First-principles data

## BiAuCa [P6_3mc]
MS-PBEl results
density of states within about 0.2 eV of the Fermi level: 0.130 states/eV per atom

## Ru5Ir [Cmmm], (001) in-plane biaxial strain of -3%, no out-of-plane cell relaxation
LDA results
density of states within about 0.2 eV of the Fermi level: 0.921 states/eV per atom

## NiAgAl2 [Fm-3m]
AM05 results
density of states within about 0.2 eV of the Fermi level: 0.230 states/eV per atom
mean Fermi velocity: 10.80 10⁵ m/s

## Sn2Rh [I4/mcm], (110) biaxial strain, ε = -1%
PBEsol results
density of states within about 0.2 eV of the Fermi level: 0.387 states/eV per atom
energy relative to the unstrained cell: 3.143 meV/atom
mean in-plane stress, positive in tension: -2.393 GPa

## Zn7Pt [Fm-3m]
TM results
density of states within about 0.2 eV of the Fermi level: 0.226 states/eV per atom

## T′-phase CuLa2O4, +1.2% shear deformation between [100] and [001]
PBEsol results
density of states within about 0.2 eV of the Fermi level: 0.119 states/eV per atom
energy relative to the unstrained cell: 0.304 meV/atom

## In2BPAs2 [Imm2]
PBEsol results
density of states within about 0.2 eV of the Fermi level: 0.091 states/eV per atom

## Ti3Ru2Pt [P4/mmm]
PBEsol results
density of states within about 0.2 eV of the Fermi level: 0.923 states/eV per atom

## B2 GaRu [Pm-3m], (001) biaxial strain, ε = -1.5%
PBEsol results
density of states within about 0.2 eV of the Fermi level: 0.848 states/eV per atom
mean Fermi velocity: 5.014 10⁵ m/s
energy relative to the unstrained cell: 6.402 meV/atom
mean in-plane stress, positive in tension: -4.957 GPa

## MoCuCo [P21/m], on the lattice of MoIrCo
HSEsol results
density of states within about 0.2 eV of the Fermi level: 0.338 states/eV per atom

## CoTi3Hf3Sb2 [P-62m], using the Hf3Zr3CoSb2 cell parameters
HSE06 results
density of states within about 0.2 eV of the Fermi level: 0.566 states/eV per atom

## Al6Cu2NiPt [P3m1], (0001) biaxial strain, ε = +1%
revTPSS results
density of states within about 0.2 eV of the Fermi level: 0.195 states/eV per atom

## CdLiRb2F6 [Fm-3m], (001) biaxial strain, ε = +1%
LDA results
density of states within about 0.2 eV of the Fermi level: 0.685 states/eV per atom
energy relative to the unstrained cell: 0.723 meV/atom
mean in-plane stress, positive in tension: 0.849 GPa

## Mo7Ta [P4/mmm], uniaxial strain ∥ [110]: -2.4%, transverse dimensions constant
r2SCAN results
remark: doubtful
density of states within about 0.2 eV of the Fermi level: 0.467 states/eV per atom

## Al6Cu3Ag [P3m1], using the CoCu3Al6 cell parameters
mBEEF results
density of states within about 0.2 eV of the Fermi level: 0.219 states/eV per atom

## RuNaO3 [P2_1/m]
PBEsol results
density of states within about 0.2 eV of the Fermi level: 0.545 states/eV per atom
largest spin moment on one atom: 0.538 μB